First-principles data

PdPtSi2 (space group Pmn2_1, No. 31) was studied in vdW-DF-cx (remark: doubtful: it includes the strain energy of another functional's geometry), where its formation energy from the elements equals -0.6 eV/atom. Cd3ZnHgSe3Te2 (space group Cm, No. 8) was studied in r²SCAN, where its formation energy from the elements equals -0.6 eV/atom. Within r²SCAN, In2Te5 (space group I4/m) is found to have a formation energy from the elements of -0.3 eV/atom. In the lab, In2Te5 (phase not stated) shows a formation enthalpy of -191.7 kJ/mol. Within GGA-PBEsol, K2AcLaSe4 (space group P2/m, No. 10) is found to have a formation energy from the elements of -1.8 eV/atom. ZrTiN2O (space group C2/m, No. 12) was studied in r²SCAN, where its formation energy from the elements equals -2.3 eV/atom. Within PET-OMAD-S (machine-learned potential), In4Ga2Sb3As3 (space group P3m1, No. 156) is found to have a formation energy from the elements of -0.1 eV/atom. SrZn3Si (space group I4mm, No. 107) was studied in MS-PBEl, where its formation energy from the elements equals -0.3 eV/atom. Ta4Cu (space group Fmmm, No. 69) was studied in HSE, where its formation energy from the elements equals 0.1 eV/atom. Within GGA-PBEsol, Ge2BiSbTe5 (space group Cm, No. 8) is found to have a formation energy from the elements of -0.1 eV/atom. Ta2WRu3 (space group Amm2, No. 38) was studied in rVV10 (remark: doubtful: it includes the strain energy of another functional's geometry), where its formation energy from the elements equals 0.0 eV/atom. Within LDA, CuAuMg6Zn4 (space group Imm2, No. 44) is found to have a formation energy from the elements of -0.1 eV/atom. Within RPA@r2SCAN, HgF2 (space group Fm-3m) (remark: doubtful: it includes the strain energy of another functional's geometry) is found to have a formation energy from the elements of -1.5 eV/atom. In experiments on it, the formation enthalpy is -422.6 kJ/mol (fluorite (C1), 298.15 K). Within r2SCAN+SOC, ScAl4Sb5 (space group I-4, No. 82) is found to have a formation energy from the elements of -0.3 eV/atom. LaHfNbO6 (space group P-31c, No. 163) was studied in r²SCAN, where its formation energy from the elements equals -3.5 eV/atom. Within GGA-PBEsol, TiSSe (space group Pnma, No. 62) is found to have a formation energy from the elements of -1.2 eV/atom. Within r2SCAN+rVV10, NbW2Si6 (space group C222, No. 21) is found to have a formation energy from the elements of -0.4 eV/atom. Within LDA, SrZrPt2 (space group P4/mmm) is found to have a formation energy from the elements of -0.9 eV/atom. Within r²SCAN, KYS2 (space group P-3m1) is found to have a formation energy from the elements of -2.2 eV/atom. Ba2MgCu (space group R3m, No. 160) was studied in MACE-MPA-0 (machine-learned potential), where its formation energy from the elements equals 0.0 eV/atom. Within r²SCAN, Ca2ZnSi (space group Amm2, No. 38) is found to have a formation energy from the elements of -0.4 eV/atom. Within PET-OMAD-S (machine-learned potential), Ba2Te2Se3S (space group Fmm2, No. 42) is found to have a formation energy from the elements of -1.1 eV/atom. K2LaBiTe4 (space group P2/m) was studied in PET-MAD-S 1.6 (machine-learned potential), where its formation energy from the elements equals -1.3 eV/atom. HfTi2Pt4As4 (space group I-42m) was studied in r²SCAN, where its formation energy from the elements equals -0.9 eV/atom. SrAl2Y (space group Fm-3m, No. 225) was studied in PET-OMat-S (machine-learned potential), where its formation energy from the elements equals -0.2 eV/atom.